r2SCAN gives OsWSi (F-43m) an incompressibility of 258 GPa. r²SCAN+rVV10 gives half-Heusler FeTaSb (F-43m) an incompressibility of 195 GPa. r2SCAN predicts that TiCo2Ge (Fm-3m) has an incompressibility of 199 GPa. r²SCAN+D3 predicts that KNaH4N6O18 (P1) has an incompressibility of 15 GPa. r2SCAN predicts that Ga13Cs3As10 (P42/mmc) has an incompressibility of 53 GPa. r2SCAN gives CuP15 (P21/c) an incompressibility of 18 GPa. r2SCAN gives Co2Pt5Cu2 (P-3m1) an incompressibility of 228 GPa. r²SCAN+rVV10 gives InCsSb (C2/m) an incompressibility of 23 GPa.